Computed values

MgBe₂As₂ (P-3m1); vdW-DF2; volume 17.0 Å³/atom
CsKTe (P42/mmc); SG4 (remark: without LO-TO splitting); top optical phonon 105 cm-1
Ag₂Al₂TeS₃ (C2); HSE12s; calculated smallest direct gap 2.733 eV
Cs₂RuO₂Cl₄ (I4/mmm); GGA-PBEsol (remark: doubtful); mean electron mass 8.62 m_e
Pt2Mo-type MoNi₂, (001) plane strained biaxially by -4.5%; PET-OMAD-S (machine-learned potential) (remark: without LO-TO splitting); top optical phonon 297 cm-1
BaCaAu₄Si₄ (Cmmm); GGA-PBEsol; bulk modulus 98 GPa
LuHfZr₂N (P4/mmm); GGA-PBEsol; elastic constant C33 222.7 GPa; elastic constant C44 81.52 GPa; Drude plasma energy (mean over directions) 4.015 eV; Drude plasma energy (in the basal plane) 4.137 eV; Drude plasma energy (along c) 3.758 eV; resistivity times mean free path, ρλ (mean over directions) 11.54 10⁻¹⁶ Ω m²
Hf3TaN4 (Pmm2), +0.75% uniaxial strain along [100]; r2SCAN+D3(BJ)-ATM; volume 11.3 Å³/atom
Mg₂CdZnSe₄ (P-4m2), (110) plane strained biaxially by -2%; r²SCAN; lowest optical phonon at the zone centre (negative if imaginary) 42.43 cm⁻¹; mean electronic relative permittivity 5.221; long-wavelength refractive index (mean over directions) 2.285
Pb2Sn2S3Se (Cm); r²SCAN (remark: without LO-TO splitting); top optical phonon 211 cm-1
Ga5Sn (Cmmm); GGA-PBEsol; density of states within about 0.2 eV of the Fermi level 0.427 states/eV per atom
SrCd₂F₆ (P-31m); vdW-DF3-opt2; volume 16.7 Å³/atom
FrCs₃Br₄ (Cmmm), (010) plane strained biaxially by -2.25%; r2SCAN+D3(BJ)-ATM; volume 46.8 Å³/atom
AgSc₄AlSe₈ (P-42m); SevenNet-l3i5 (machine-learned potential); elastic constant C44 4.87 GPa; Poisson's ratio (Hill average) 0.271; longitudinal speed of sound in a polycrystal 2.408 km/s; transverse speed of sound in a polycrystal 1.350 km/s; elastic Debye temperature 142.9 K
InAlSb₂ (P3m1); GGA-PBEsol; highest zone-centre vibration of the computed cell 303.9 cm⁻¹
Hf₂GeN₄ (I-42d); r²SCAN (remark: doubtful: the cell and its end members may not have kept one structure); energy of mixing from Hf3N4 and Ge3N4 in the I-43d structure 28.92 meV/atom